DFT results

* Ni3Pd (Fm-3m, cubic): DFT (PBEsol) density of states N(E) averaged over approximately E_F ± 0.2 eV 1.651 states/eV per atom, near-E_F spin polarization -69.60 %, maximum local spin moment 0.708 μB
* La2PbS4 (I-42d, tetragonal): DFT (PBE) (remark: doubtful) electron effective mass 0.54 m₀
* MnCoNi6 (Pmm2, orthorhombic), uniaxial [001] strain of +4.5%, laterally clamped: PET-OMat-S (machine-learned potential) E_strain 18.93 meV per atom, uniaxial normal stress (compression negative) 11.65 GPa
* Nb2CSi (Pmmn, orthorhombic), at 12 GPa: WC density of states N(E) averaged over approximately E_F ± 0.2 eV 0.571 states/eV per atom
* Au4In7Sn (P-43m, cubic): MACE-MPA-0 (machine-learned potential) shear modulus (VRH average) 16.72 GPa, Young's modulus (Voigt–Reuss–Hill average) 45.50 GPa, elastic constant C11 78.67 GPa, elastic constant C12 42.16 GPa, elastic constant C44 15.77 GPa
* SrSbFeMnO6 (R3, rhombohedral): PET-OMat-S (machine-learned potential) (remark: without LO-TO splitting) ω_max(Γ) 590 1/cm
* ScInN2 (Cm, monoclinic): DFT (PBEsol) formation energy per atom -0.92 eV/atom
* Hf3Ti2N5 (R-3m), -1.5% biaxial strain in the (0001) plane: PET-OMAD-S (machine-learned potential) E_strain 5.927 meV per atom, mean in-plane stress (negative in compression) -6.159 GPa